Simulation summary

optB88-vdW//rev-vdW-DF2 predicts that the reaction AlHF(a) → AlH(a) + F(a) on Al-terminated γ-TiAl(110) (remark: the same calculation in rev-vdW-DF2 missed its lab check) has an Ea from the adsorbed reactant of 0.48 eV.

PBEsol on rescaled r²SCAN geometries predicts that a suspended (001)-oriented film, 1.07 nm in thickness, of TiSi2 (titanium disilicide) (Fddd) (a shortest and c longest, 5 atomic planes, 5.1 ordered F adatoms per nm² on the top side, I ∥ [100] at 300 K) (remark: not checked against measurements) has a G_ball/W of 5.29 G₀/nm, a ballistic electrical conductance divided by cross-section area of 0.386 ×10¹⁵ S/m², a conductance per unit cross section relative to bulk in the ballistic limit of 0.575 and a bulk-normalized conductivity (CRTA, same τ as bulk) of 0.382.

ωB97M-V//ωB97X-D3(BJ) predicts that the gas-phase dissociative electron attachment e⁻ + Mo(NtBu)2F2 → Mo(NtBu)F2⁻ + NtBu (remark: not checked against measurements) has a thermodynamic energy threshold E_thr at 0 K of 3.04 eV.

hybrid DFT (HSE06) gives Au replacing Si in β-trisilicon tetranitride (charge 0, spin 1/2, about C1 symmetry, nucleus: N with 2 Si at 1.69 Å and 1 Au at 2.14 Å, with the most spin) (remark: the ground state is unsure) a Np↑ − Np↓ in the atom's PAW sphere of 0.253 electrons.